DFT results

| Compound | Space group | System | Method | Result |
|---|---|---|---|---|
| BaMgIn3 | - | (100) film, about 7 Å thick | DFT (PBEsol) | lattice constant a 4.771 Å; lattice constant b 12.44 Å; mean distance to the nearest neighbour 3.051 Å; height between the outermost atoms 5.150 Å |
| HfNbCSn | P3̄m1, No. 164 | V_Hf⁰, 32-atom simulation cell | DFT (PBEsol) | density of states within about 0.4 eV of the Fermi level 0.374 states/eV per atom |